First-principles data

r2SCAN + SOC predicts that MgMnPt4Ga2 in No. 12 has a magnetic anisotropy constant K of 1.15 MJ/m³, a magnetocrystalline anisotropy (MCA) of 0.86 meV per magnetic atom and a μ₀H_K of 6.8 T.

HSE06 + SOC predicts that Ag2InGaO4 in P-3m1 has a relaxation-time-normalized electrical conductivity of the undoped crystal at 900 K of 0.00033 ×10¹⁸ per Ω m s.

r2SCAN + SOC predicts that conduction electrons in SrSnP in No. 129 (remark: The undoped crystal's own electrons and holes change the coefficient by 10 μV/K or more up to 10²¹ per cm³ at 300 K, up to 10²¹ at 600 K and up to 10²¹ at 900 K, and the second set's often at heavier doping and lower temperature too. Those values hang on the overlap, and on giving electrons and holes the same relaxation time. r2SCAN can close a real gap. HSE06 gives these bands no gap) has a S (600 K, doping 1e+20 cm⁻³) of -5 μV/K and a S (600 K, doping 1e+21 cm⁻³) of -4 μV/K.

r2SCAN predicts that Zn2SiO5 in No. 44 has a NLO coefficient d_powder of 0.39 pm/V.

r2SCAN+rVV10 with HSE06 band edges gives the tetragonal CdSnAs2(100)/tetragonal Ga2Te5(121) interface (remark: this method missed its lab check) a barrier height for holes going from the film to the substrate of 0.44 eV.

HSE06 + SOC gives conduction electrons in Ba6Nb2O11 in No. 1 a peak relaxation-time-normalized power factor at room temperature of 7.7 ×10¹⁰ W/(m K² s), a peak relaxation-time-normalized power factor at 600 K of 11 ×10¹⁰ W/(m K² s) and a peak relaxation-time-normalized power factor at 900 K of 11 ×10¹⁰ W/(m K² s).

r2SCAN+rVV10 with HSE06 band edges gives Fm-3m PbSe(110) on R-3m CuAlO2(01-12) (remark: this method missed its lab check) a barrier height for electrons going from the substrate to the film of -2.11 eV.

r2SCAN+rVV10 gives ordered Ba1.5Sr0.5Zn in No. 99 an electric field gradient (EFG) Vzz at strontium nuclei of 1.84 ×10²¹ V/m², an asymmetry parameter of the electric field gradient at Sr of 0.00, an unsigned quadrupole coupling constant (QCC) of Sr of 13.5 MHz and a highest zero-field quadrupole resonance frequency of the Sr nuclei of 2.26 MHz.

r2SCAN+rVV10 gives Sb(0001)/BaF2(111) (fluorite structure) an interfacial separation of 2.91 Å.

r2SCAN+U predicts that NiIr2F9 in P321 has an electric field gradient (EFG) Vzz at iridium nuclei of 17.0 ×10²¹ V/m² and an asymmetry parameter of the electric field gradient at Ir of 0.00.

r2SCAN gives Y8PtIn2 in No. 12 an electric field gradient (EFG) Vzz at platinum nuclei of -7.57 ×10²¹ V/m² and an asymmetry parameter of the electric field gradient at Pt of 0.79.

r2SCAN+rVV10 shifted to the HSE06 gap predicts that CeAgBr6 in No. 2 has an α_dir(589 nm) of 16 per μm.

r2SCAN + SOC gives Fe3Rh2Pd in No. 123 a magnetic anisotropy constant K of 0.42 MJ/m³, a magnetocrystalline anisotropy (MCA) of 0.071 meV per magnetic atom, a μ₀H_K of 0.60 T, a κ (magnetic hardness) of 0.41 and a theoretical (BH)_max of 550 kJ/m³.

r2SCAN + SOC predicts that Sc2CrCo3 in No. 194 has a magnetic anisotropy constant K of 0.50 MJ/m³, a magnetocrystalline anisotropy (MCA) of 0.068 meV per magnetic atom, a μ₀H_K of 2.8 T, a κ (magnetic hardness) of 1.74 and a theoretical (BH)_max of 41 kJ/m³.

r2SCAN + SOC predicts that VAs in No. 63 has an orbital magnetic moment of arsenic with spins along c of 0.002 μB, an orbital magnetic moment of vanadium with spins along the a axis of -0.018 μB and an orbital magnetic moment of arsenic with spins along the a axis of 0.002 μB.

GW (G₀W₀@r2SCAN) predicts that Cu2Al2Te3Se in No. 5 has a theoretical Eg of 2.21 eV.

r2SCAN gives Ce2H4Se in R-3m a conduction-band density-of-states effective mass of 5.7 m_0, a conduction-band effective DOS at room temperature of 3.4e+20 cm⁻³, a separation between the lowest conduction band and the next one of the same spin of 0.01 eV, a ΔE from CBM to opposite-spin CBM of 0.40 eV, an effective mass of holes of 11 m_0 and a hole density-of-states effective mass of 7.2 m_0.

r2SCAN predicts that the Mössbauer hyperfine parameters of 197Au in Y2RhAu in No. 123 has an Au quadrupole splitting of 0.02 mm/s.

r2SCAN + SOC gives V3SnN in No. 63 a magnetic anisotropy constant K of 0.0013 MJ/m³ and a magnetocrystalline anisotropy (MCA) of 0.0002 meV per magnetic atom.

r2SCAN + SOC predicts that MoCr3Rh4 in I4/mmm has a magnetic anisotropy constant K of -0.90 MJ/m³ and a magnetocrystalline anisotropy (MCA) of -0.21 meV per magnetic atom.

r2SCAN with HSE06 band edges gives C on O's site in ZnGaON in Pca21 a trap level Et − Ev (+4/+3) of 0.03 eV, a trap depth Ec − Et (+4/+3) of 2.65 eV, a trap level Et − Ev (+3/+1) of 0.42 eV and a trap depth Ec − Et (+3/+1) of 2.25 eV.

r2SCAN predicts that the Mössbauer hyperfine parameters of 197Au in LaAu2Ga2Sn in No. 164 has an Au quadrupole splitting of 1.41 mm/s, an electric field gradient (EFG) Vzz at gold nuclei of 13.3 ×10²¹ V/m² and an asymmetry parameter of the electric field gradient at Au of 0.00.

GW (G₀W₀@r2SCAN) gives CuAlSnSe4 in No. 82 a theoretical direct band gap of 1.71 eV, a theoretical band gap with SOC of 1.67 eV and a theoretical lowest direct bandgap including spin-orbit interaction of 1.67 eV. Experimentally, CuAlSnSe4 (tetragonal) has a band gap of 1.9 eV.

r2SCAN with HSE06 band edges gives Nb on Hf's site in Hf3O3N2 in Cm (site 2a at 0.05 0 0.68) a trap level Et − Ev (+1/0) of 3.17 eV, a trap depth Ec − Et (+1/0) of 1.25 eV, a trap level Et − Ev (0/-1) of 3.49 eV, a trap depth Ec − Et (0/-1) of 0.94 eV, a trap level Et − Ev (-1/-3) of 3.97 eV and a trap depth Ec − Et (-1/-3) of 0.46 eV.

r2SCAN gives Sc2PtZn in No. 123 an electric field gradient (EFG) Vzz at platinum nuclei of 13.6 ×10²¹ V/m² and an asymmetry parameter of the electric field gradient at Pt of 0.00.

r2SCAN + SOC predicts that MnFe2Sn3 in Cmmm has a magnetic anisotropy constant K of 0.28 MJ/m³, a magnetocrystalline anisotropy (MCA) of 0.065 meV per magnetic atom, a μ₀H_K of 0.89 T, a κ (magnetic hardness) of 0.75 and a theoretical (BH)_max of 125 kJ/m³.

r2SCAN+rVV10 predicts that glassy As12Sb25Se51S12 has an average number of nearest neighbors per atom of 2.430.

r2SCAN predicts that Ag6AuZn5 in No. 71 has an electric field gradient (EFG) Vzz at gold nuclei of -2.56 ×10²¹ V/m², an asymmetry parameter of the electric field gradient at Au of 0.85, an unsigned quadrupole coupling constant (QCC) of Au of 33.9 MHz and a highest zero-field quadrupole resonance frequency of the Au nuclei of 18.9 MHz.

HSE06 + SOC predicts that hole-type charge carriers in Sr2CaTe3 in No. 164 has a S (300 K, doping 1e+18 cm⁻³) of 452 μV/K, a S (300 K, doping 1e+19 cm⁻³) of 259 μV/K, a S (300 K, doping 1e+20 cm⁻³) of 97 μV/K and a S (300 K, doping 1e+21 cm⁻³) of 21 μV/K.

r2SCAN gives Au2PdSn in No. 123 an electric field gradient (EFG) Vzz at gold nuclei of -12.2 ×10²¹ V/m², an asymmetry parameter of the electric field gradient at Au of 0.01, an unsigned quadrupole coupling constant (QCC) of Au of 161 MHz and a highest zero-field quadrupole resonance frequency of the Au nuclei of 80.7 MHz.

r2SCAN gives Zr6FeSi2 in P-62m a magnetic ordering temperature in the mean-field approximation of 280 K and a paramagnetic Curie temperature θp of 280 K.

r2SCAN gives RbVO2(IO3)2 in No. 2 an rms atomic displacement of rubidium per Cartesian direction at 298 K of 0.151 Å, an rms atomic displacement of vanadium per Cartesian direction at 298 K of 0.110 Å, an rms atomic displacement of iodine per Cartesian direction at 298 K of 0.110 Å and an rms atomic displacement of oxygen per Cartesian direction at 298 K of 0.140 Å.